With vdW-DF2, we obtain for neutral V_{Sr} in SrAu2AgZn2 (#164) (cell size N_atoms = 36) (remark: doubtful) a density of states within about 0.4 eV of the Fermi level of 0.369 states/eV per atom.

With rev-vdW-DF2, we obtain for Ta3Nb4CN6 (#107) a density of states within about 0.4 eV of the Fermi level of 0.414 states/eV per atom.

Calculations on Hf_{Ta} (site 1 of 2) in ordered TiTa0.5Nb0.5C (#156) (x_Hf = 12.5%) with MS-B86bl yield a density of states within about 0.4 eV of the Fermi level of 0.719 states/eV per atom.

Calculations on SrCa2Au (#99) with rMS-RPBEl yield a density of states within about 0.4 eV of the Fermi level of 0.830 states/eV per atom.

Calculations on Si_{Ni} in B2 NiMn (#221) (1-in-16 replacement) with r²SCAN yield a density of states within about 0.4 eV of the Fermi level of 0.507 states/eV per atom, a spin polarisation near the Fermi level of -38.97 %, a net spin moment of the cell of 75.01 μB and a largest spin moment on one atom of 3.871 μB.

Calculations on neutral V_{Ga} (12-fold site) in ZrFeGa5 (#123) (cell size N_atoms = 28) with HSEsol yield a density of states within about 0.4 eV of the Fermi level of 0.302 states/eV per atom.

Calculations on Mo_{Ta} in Ti3TaRu2 (#123) (1-in-4 replacement) with OFR2 yield a density of states within about 0.4 eV of the Fermi level of 0.664 states/eV per atom.

With HSE03, we obtain for Ga substituting for Sn (next to 6 S) in WSnS3Se (Pmm2) (25% Ga) a density of states within about 0.4 eV of the Fermi level of 0.319 states/eV per atom.

Calculations on titanium trialuminide (#139) with AM05 yield a density of states within about 0.4 eV of the Fermi level of 0.382 states/eV per atom.

Calculations on a neutral Si vacancy (site 2 of 4) in SnGe11Si4 (P1) (32-atom cell) with r²SCAN yield a density of states within about 0.4 eV of the Fermi level of 0.151 states/eV per atom.

With r²SCAN+SOC, we obtain for Mg_{Zn} (site 1 of 2) in SrZn3 (#59) (x_Mg = 8.33%) a density of states within about 0.4 eV of the Fermi level of 0.453 states/eV per atom.

With OFR2, we obtain for Fe substituting for Ta in TaSi2 (P3212) (1 in 9) a density of states within about 0.4 eV of the Fermi level of 0.310 states/eV per atom.

Calculations on neutral V_{Bi} in Ba5BiAs2 (#140) (cell size N_atoms = 32) with SCAN+rVV10 (remark: doubtful: the average over energy may be far from the value at the Fermi level itself, and can even change the other way) yield a density of states within about 0.4 eV of the Fermi level of 0.556 states/eV per atom.

With mBEEF, we obtain for In_{Sc} (site 1 of 3) in Sc5Ti3N8 (#166) (x_In = 10%) a density of states within about 0.4 eV of the Fermi level of 0.261 states/eV per atom.

With N12, we obtain for Ni_{Fe} in Y2Mn3FeSi4 (#115) (1-in-4 replacement) a density of states within about 0.4 eV of the Fermi level of 0.678 states/eV per atom, a spin polarisation near the Fermi level of -13.26 %, a net spin moment of the cell of 25.34 μB and a largest spin moment on one atom of 2.100 μB.

With HSE06+D3(BJ), we obtain for molybdenum ditelluride (#11) a density of states within about 0.4 eV of the Fermi level of 0.234 states/eV per atom.

With PBEsol, we obtain for a neutral N vacancy (site 1 of 2) in Al5N4As (Cm) (30-atom cell) a density of states within about 0.4 eV of the Fermi level of 0.098 states/eV per atom.

With HSE06, we obtain for Ba3InO (#221) a density of states within about 0.4 eV of the Fermi level of 0.695 states/eV per atom.

Calculations on Pb substituting for In in In2Se (P-3m1) (1 in 18) with HSE06 yield a density of states within about 0.4 eV of the Fermi level of 0.235 states/eV per atom.

With AM05, we obtain for Ta2Mn3Au (P63/mmc) a density of states within about 0.4 eV of the Fermi level of 1.029 states/eV per atom.

With r²SCAN+rVV10+SOC, we obtain for Pt substituting for Au in TiAu2Al (Fm-3m) (1 in 16) a density of states within about 0.4 eV of the Fermi level of 0.518 states/eV per atom.

Calculations on neutral V_{Co} (site 2 of 3) in Co5PtAl6 (#65) (cell size N_atoms = 36) with r²SCAN yield a density of states within about 0.4 eV of the Fermi level of 0.365 states/eV per atom, a spin polarisation near the Fermi level of 29.71 %, a net spin moment of the cell of 5.649 μB and a largest spin moment on one atom of 0.872 μB.

With vdW-DF-cx, we obtain for HfNb2Cr2N5 (#160) (remark: doubtful: the cells may differ in a second way, such as a distortion that only some of them made, so their differences needn't come from the stated change) a density of states within about 0.4 eV of the Fermi level of 0.450 states/eV per atom and a spin polarisation near the Fermi level of 11.91 %.

Calculations on Hf_{Ti} in titanium disilicide (#15) (1-in-10 replacement) with r²SCAN+SOC yield a density of states within about 0.4 eV of the Fermi level of 0.263 states/eV per atom.

With LDA, we obtain for Sn_{Sc} in NaCl-type scandium monosulfide (1-in-16 replacement) a density of states within about 0.4 eV of the Fermi level of 0.522 states/eV per atom.

With r²SCAN, we obtain for Lu substituting for Ba in rhombohedral BaBiO3 (R-3) (1 in 6) a density of states within about 0.4 eV of the Fermi level of 0.100 states/eV per atom.

Calculations on a neutral Ni-on-Sn antisite (9-fold site) in Ca2NiSn2 (C2/m) (30-atom cell) with r²SCAN yield a density of states within about 0.4 eV of the Fermi level of 0.535 states/eV per atom.

Calculations on Y4Zn3Ga (#166) with PBEsol yield a density of states within about 0.4 eV of the Fermi level of 0.830 states/eV per atom.

With HSE06, we obtain for C substituting for N in HfZrN (P3m1) (1 in 9) a density of states within about 0.4 eV of the Fermi level of 0.559 states/eV per atom.

With HSE06, we obtain for Ni substituting for V (site 1 of 3) in V5S8 (C2/m) (1 in 10) a density of states within about 0.4 eV of the Fermi level of 0.145 states/eV per atom, a spin polarisation near the Fermi level of 16.80 %, a net spin moment of the cell of 11.11 μB and a largest spin moment on one atom of 1.731 μB.

Calculations on Ta substituting for Ru in Ru2B3 (P63/mmc) (1 in 16) with AM05 yield a density of states within about 0.4 eV of the Fermi level of 0.242 states/eV per atom.

With mTASK, we obtain for Sr3ScIn12 (#123) a density of states within about 0.4 eV of the Fermi level of 0.439 states/eV per atom.